Computed values

We ran r2SCAN+SOC on the (100) surface of AgHg2AlS4 [I-42m] (8.6 Å film) (remark: doubtful: it includes the strain energy of another functional's geometry) and found that its surface energy is 0.39 J/m2.

When Sc2Co2Si [C2/c] is calculated with HSE12s, the calculated band gap is 0.00 eV.

When Mg2Ga2AlVS6Se2 [Cm] is calculated with AM05, the magnetic moment is 0.14 μB/atom.

We ran SOGGA on a (110) slab of Y2AuAg3 [P4mm] (10.4 Å thick layer) (remark: doubtful: it includes the strain energy of another functional's geometry) and found that its surface energy is 1.14 J/m2.

When Na4AlGa3P4H4 [Cm] is calculated with PET-MAD-S 1.6+D3(BJ) (machine-learned potential), the transverse speed of sound in a polycrystal is 3.346 km/s and the elastic Debye temperature is 430.0 K.

We ran rVV10 on a sheet of TiS2 [C2/m] (4-layer slab) and found that its density of states within about 0.2 eV of the Fermi level is 0.126 states/eV per atom.

We ran LDA on an yttrium dopant on a cadmium site (YCd) in chalcopyrite CdGeAs2 (1-in-10 replacement) (remark: doubtful: it includes the strain energy of another functional's geometry) and found that its substitution energy is -0.64 eV.

When a phosphorus dopant on a gallium site (PGa) in hexagonal YGaO3 [P63cm] (1-in-6 replacement) is calculated with optPBE-vdW, the substitution energy is 2.16 eV.